1. SiO2 on Si(001), Si atom (bonded to 1 Cl at 2.06 Å and 3 Si at 2.32 to 2.41 Å; bonded to the added Cl; 0.8 Å into the Si from the interface) at a Si dangling bond (backed by three Si, a model of the Pb1 centre) with added Cl (charge 0; at the interface) in a stack: PBEsol ΔSCF on HSE06 geometries (remark: atoms' shifts narrowly missed their lab check; one small model of the interface; the frozen core made Si's shifts 12% too large in test molecules) Si 2p core-level shift relative to the mean binding energy inside defect-free Si 0.80 eV, initial-state component of the Si 2p binding-energy shift, referenced to the average peak position inside the pristine silicon 0.49 eV, final-state shift ΔE_FS(Si 2p) from the mean line inside defect-free Si 0.31 eV